Computed values

[LDA] tetragonal (P42/nmc) ZrO2 with Sr on 3.12% of the cation sites and Ta on 6.25% of the cation sites, stress-free, one quasi-random Zr29Ta2SrO64 cell (remark: the same calculation in r2SCAN+rVV10 missed its lab check): energy relative to the polar Pca21 phase = -0.7 meV per formula unit
[r²SCAN+rVV10] antipolar orthorhombic (Pbca) HfO2 with Ca on 3.12% of the cation sites, compensating vacancies on 1.56% of the O sites and uncompensated vacancies on 3.12% of the O sites, stress-free, one quasi-random Hf31CaO61 cell (remark: not checked against measurements): energy relative to the polar Pca21 phase = -15.5 meV per formula unit
[r²SCAN+rVV10] monoclinic (P21/c) ZrO2 with Al on 6.25% of the cation sites, Si on 3.12% of the cation sites and compensating vacancies on 1.56% of the O sites, stress-free, one quasi-random Zr29Al2SiO63 cell (remark: not checked against measurements; the polar phase is strongly distorted; the monoclinic phase is strongly distorted): energy relative to the polar Pca21 phase = -19.8 meV per formula unit
[PBEsol] monoclinic (P21/c) HfO2 with C on 3.12% of the anion sites and compensating vacancies on 3.12% of the O sites, stress-free, Hf32C2O60 cell (remark: not checked against measurements): energy relative to the polar Pca21 phase = -78.7 meV per formula unit
[r2SCAN] Ca/Mo-codoped HfO2 in the antipolar Pbca phase, 3.12 cation% Ca and 3.12 cation% Mo, zero stress, one Hf30CaMoO64 special quasirandom structure (SQS) (remark: not checked against measurements): energy relative to the polar Pca21 phase = -15.5 meV per formula unit
[r2SCAN] m-HfO2 (space group P21/c) with La on 12.5% of the cations and 3.12% of the O sites vacant for charge compensation, dopants filling successive adjacent cation planes perpendicular to the polar phase's a axis, supercell of Hf28La4O62, σ_ij = 0 for all components (remark: not checked against measurements): energy relative to the polar Pca21 phase = -36.1 meV per formula unit
[HSE06 on r²SCAN+rVV10 geometries] Hf0.5Zr0.5O2:Sc,V (9.38 and 9.38 cat%, respectively) in the monoclinic P21/c phase, zero stress, one Hf13Zr13Sc3V3O64 special quasirandom structure (SQS) (remark: not checked against measurements): energy relative to the polar Pca21 phase = -51.6 meV per formula unit
[HSE06 on r²SCAN+rVV10 geometries] monoclinic (P21/c) HfO2 where La occupies 6.25% of the cation sites and H occupies 3.12% of the anion sites, zero stress, one Hf30La2O62H2 special quasirandom structure (SQS) (remark: not checked against measurements): energy relative to the polar Pca21 phase = -39.7 meV per formula unit
[HSE06 on r²SCAN+rVV10 geometries] ZrO2:Ga,V (9.38 and 9.38 cat%, respectively) in the monoclinic P21/c phase, zero stress, one Zr26Ga3V3O64 special quasirandom structure (SQS) (remark: not checked against measurements; the polar phase is strongly distorted): energy relative to the polar Pca21 phase = -52.9 meV per formula unit
[LDA] P42/nmc-phase HfO2 with 3.12% Mg cation substitution, charge-compensated by vacancies on 1.56% of O sites, plus uncompensated vacancies on another 1.56% of O sites, zero stress, one Hf31MgO62 special quasirandom structure (SQS) (remark: the same calculation in r2SCAN+rVV10 missed its lab check; the tetragonal cell is distorted, and is tetragonal only on average): energy relative to the polar Pca21 phase = 46.0 meV per formula unit
[r²SCAN+rVV10] C-substituted t-phase ZrO2 (space group P42/nmc), 3.12% of anion sites C, 3.12% of O sites vacant for charge compensation, supercell of Zr32C2O60, σ_ij = 0 for all components (remark: this method missed its lab check): energy relative to the polar Pca21 phase = -9.9 meV per formula unit
[LDA] monoclinic (P21/c) HfO2 with Tb on 12.5% of the cation sites and compensating vacancies on 3.12% of the O sites, stress-free, one quasi-random Hf28Tb4O62 cell (remark: not checked against measurements): energy relative to the polar Pca21 phase = -19.4 meV per formula unit
[r2SCAN] monoclinic (P21/c) Hf0.5Zr0.5O2 where Al occupies 3.12% of the cation sites and H occupies 1.56% of the anion sites, zero stress, one Zr16Hf15AlO63H special quasirandom structure (SQS) (remark: not checked against measurements): energy relative to the polar Pca21 phase = -51.8 meV per formula unit
[PBEsol] monoclinic HfO2, space group P21/c, doped with silver (6.25% of cation sites) and containing 4.69% compensating oxygen vacancies, zero stress, one Hf30Ag2O61 special quasirandom structure (SQS) (remark: not checked against measurements): energy relative to the polar Pca21 phase = -53.0 meV per formula unit
[LDA] HfO2 in the tetragonal P42/nmc phase with 6.25% magnesium and 12.5% tantalum substitution on the cation sublattice, zero stress, one Hf26Ta4Mg2O64 special quasirandom structure (SQS) (remark: the same calculation in r2SCAN+rVV10 missed its lab check; the tetragonal cell is distorted, and is tetragonal only on average): energy relative to the polar Pca21 phase = 48.5 meV per formula unit
[LDA] antipolar o-ZrO2 (Pbca) doped with 6.25 cat.% Ta and with N on 3.12% of the anion sites, zero stress, one Zr30Ta2O62N2 special quasirandom structure (SQS) (remark: not checked against measurements): energy relative to the polar Pca21 phase = -11.9 meV per formula unit
[LDA] monoclinic Hf0.25Zr0.75O2, space group P21/c, doped with aluminum (12.5% of cation sites) and containing 3.12% compensating oxygen vacancies, zero stress, one Zr21Hf7Al4O62 special quasirandom structure (SQS) (remark: not checked against measurements; a more distorted form of the stress-free polar phase is lower): energy relative to the polar Pca21 phase = -47.1 meV per formula unit
[r²SCAN+rVV10] Ge/Sn-codoped ZrO2 in the antipolar Pbca phase, 3.12 cation% Ge and 3.12 cation% Sn, zero stress, one Zr30GeSnO64 special quasirandom structure (SQS) (remark: not checked against measurements): energy relative to the polar Pca21 phase = 2.1 meV per formula unit
[PBEsol] orthorhombic Pbca (antipolar) HfO2 doped with Sr at a 3.12% cation-site fraction and O-deficient through 1.56% compensating and 1.56% uncompensated O-site vacancies, zero stress, one Hf31SrO62 special quasirandom structure (SQS) (remark: not checked against measurements): energy relative to the polar Pca21 phase = -15.6 meV per formula unit
[r2SCAN] P42/nmc-phase Hf0.5Zr0.5O2 whose cation sites are 12.5% Y and whose anion sites are 6.25% F, zero stress, one Hf14Zr14Y4O60F4 special quasirandom structure (SQS) (remark: the same calculation in r2SCAN+rVV10 missed its lab check): energy relative to the polar Pca21 phase = 37.3 meV per formula unit
[PBEsol] Al/P-codoped Hf0.5Zr0.5O2 in the antipolar Pbca phase, 6.25 cation% Al and 6.25 cation% P, zero stress, one Hf14Zr14Al2P2O64 special quasirandom structure (SQS) (remark: not checked against measurements): energy relative to the polar Pca21 phase = 30.7 meV per formula unit
[LDA] tetragonal (P42/nmc) ZrO2 with La on 12.5% of the cation sites and Mo on 6.25% of the cation sites, stress-free, one quasi-random Zr26La4Mo2O64 cell (remark: the same calculation in r2SCAN+rVV10 missed its lab check; the tetragonal cell is distorted, and is tetragonal only on average): energy relative to the polar Pca21 phase = -47.7 meV per formula unit
[LDA] Al/Mo-codoped Hf0.5Zr0.5O2 in the antipolar Pbca phase, 12.5 cation% Al and 6.25 cation% Mo, zero stress, one Hf13Zr13Al4Mo2O64 special quasirandom structure (SQS) (remark: not checked against measurements): energy relative to the polar Pca21 phase = 15.8 meV per formula unit
[LDA] Sc/W-codoped Hf0.5Zr0.5O2 in the antipolar Pbca phase, 12.5 cation% Sc and 6.25 cation% W, zero stress, one Hf13Zr13Sc4W2O64 special quasirandom structure (SQS) (remark: not checked against measurements): energy relative to the polar Pca21 phase = -10.7 meV per formula unit